{"compound": "CuI* on Al/Cu-terminated η2-CuAl(001), Miller indices in the b < c < a setting", "method": "r²SCAN+rVV10//rev-vdW-DF2", "remark": "the same calculation in rev-vdW-DF2 missed its lab check", "adsorption energy ΔE_ads (exothermic negative) [eV]": -3.64, "formation energy (reference species: Cu(s), HI(g), H2(g)) [eV]": -1.63}